DFT results

Compound, Space group, Theory, Formation energy [eV per atom], experiment
KHF2, "Pnnm, No. 58", DFT (r2SCAN), -2.41, KHF2 (I4/mcm): formation enthalpy = -927.7 kJ/mol (298.15 K)
BeHI, Pna21, r2SCAN+rVV10, -0.34, -